HSE06-D3(BJ)//r2SCAN+rVV10 predicts that the reaction BH3(g) → BH2* + H* (dissociative adsorption) at the two atoms of one dimer (bare Si and bare Si) on clean Si(001)-(2×1) with one C substituted at the closest like top-layer site that is not bonded to the reaction site (A = 2.36 nm² per surface cell) (remark: r2SCAN+rVV10 missed its lab check on barriers) has a surface reaction barrier from the adsorbed reactant, E_act of 0.07 eV, an ETS relative to separated reactants of -2.08 eV and a reverse activation barrier Ea(rev) of 0.02 eV.
r²SCAN gives Mn at the Σ5 (310)[001] symmetric tilt grain boundary in fcc Cu (one solute atom per 0.81 nm²) (remark: not checked against measurements) a free surface segregation energy E_seg (bulk Cu substitutional reference, most stable site on either fracture surface, exothermic negative) of -0.19 eV.
HSE06 at r2SCAN's lattice gives the (Au_Si + H_i) complex in c-Si (C1-symmetric defect with net charge +1) a H–Si bond length at the defect (64-site supercell, single k-point) of 1.645 angstrom.
r²SCAN gives the V_Al–C complex in OsAl (Pm-3m, no. 221) (remark: not checked against measurements; the lone vacancy reconstructs, with one Os atom moved from its own site to a site of Al) a base-10 logarithm of the number of vacancies per host atom needed to bind half of the carbon atoms at 100 °C of -9.7, a base-10 logarithm of the number of vacancies per host atom needed to bind half of the carbon atoms at 400 °C of -5.3 and a base-10 logarithm of the number of vacancies per host atom needed to bind half of the carbon atoms at 800 °C of -3.3.
optB88-vdW//r2SCAN+rVV10 gives the reaction Ru(PhEt)(Et-chd) → Ru(PhEt)* + Et-chd (Ru(PhEt)(Et-chd) = (1-ethyl-1,4-cyclohexadiene)(ethylbenzene)ruthenium) on AlN(0001), with NH2 on three in four of the top Al atoms and NH3 on the rest (1.00 nm² cell) (remark: not checked against measurements; the polar slab has an unscreened field; the product isn't quite the equation's) a net reaction energy with reactants and products at infinite separation of 1.52 eV.
rev-vdW-DF2 predicts that the Ti(CH3C(CH2)CH3)(CH3)Cl2 adsorbate on the Al-terminated Al3Ti(110) slab has a maximum Ti-Cl bond length within the adsorbate of 2.48 angstrom.
scalar-relativistic PBE0 predicts that a pair of neutral Rh and Lu atoms in vacuum (lowest-energy state found, zero impact parameter, as a function of c.m. collision energy) (remark: not checked against measurements) has a minimum internuclear distance at a collision energy of 1000 eV of 0.709 angstrom and a minimum internuclear distance at a collision energy of 3000 eV of 0.524 angstrom.
PBEsol at r2SCAN's lattice gives the (Vac_O + H_i) complex in periclase (MgO) (charge +1, Oh symmetry, local vibrational mode: the only one, 3-fold degenerate) (remark: the H fills the vacancy) an ω_harm of 980 1/cm.
r²SCAN gives diamond-structure Si (Fd-3m) in which In replaces 1.56% of the atoms (N_In = 7.7×10²⁰ cm⁻³) (neutral dopants arranged periodically, cell fixed to the undoped r2SCAN cell) (remark: not checked against measurements) a computed Eg(strained) − Eg(unstrained) for the dopant-induced lattice strain alone of 0.016 eV.
RPBE on rescaled r2SCAN geometries predicts that a free-standing 3.07 nm thick (111) film of Al3Sc (Pm-3m) (13 atomic layers, with 3.5 H atoms/nm² adsorbed in an ordered layer on the top face) (remark: this method missed its lab check on elements' work functions) has a (Φ_top + Φ_bottom)/2 of 4.11 eV.
HSE06 ΔSCF gives a C atom (bonded to 1 O at 1.48 Å and 3 Si at 1.89 to 1.91 Å; 0.8 Å into the 4H-SiC from the interface at the C face (000-1) of 4H-SiC) in a stack of SiO2 on the polar faces of 4H-SiC (model 3) (remark: atoms' shifts narrowly missed their lab check; one small model of the interface) a C 1s CLS vs. mean BE inside 4H-SiC of 1.68 eV.
transition-state theory on rev-vdW-DF2//r2SCAN+rVV10 predicts that the reaction [C4H10N]* + MoCl5 → Cl* + [C4H10N]MoCl4 at a full inhibitor layer of butylamine (bound by BuNH2 → C4H10N* + ½ H2; 6.1 per nm²) on clean W(110) (in-plane cell area 1.48 nm², pressure of the gas 10 Pa) (remark: not checked against measurements; each molecule is taken to wait as the bound ion; from a constrained structure, not a true saddle; the adsorbed precursor is ionized, so this holds only at about one per cell; the top may be a constrained point on the way into the layer; with estimated vibrations) has an Arrhenius activation energy of the surface reaction starting from the adsorbed state at 400 °C of 2.04 eV and a log10 k_fwd (k_fwd in s⁻¹, adsorbed reactant) at 400 °C of -3.1.